Simulation summary

| Compound | Space group | Theory | Result |
|---|---|---|---|
| CrNi₂Ir | Pmma, No. 51 | DFT-r2SCAN | magnetization M 0.00 μ_B/atom |
| SrV3NSe4 | Amm2 | DFT-r2SCAN | magnetization M 0.00 μ_B/atom |
| PtHf₂S₅ | C2/m, No. 12 | r2SCAN+rVV10 | V/N 22.2 Å3/atom |
| BaSrCu₂S₃ | Pnma, No. 62 | the learned potential PET-MAD, at its own relaxed structure and not DFT's | V_0 (MLIP-relaxed structure) 22.77 Å3/atom; formation energy from a machine learning potential at its own optimized geometries -1.422 eV per atom; machine-learned force field energy above the hull of competing phases at MLFF-optimised geometries 101 meV atom⁻¹ |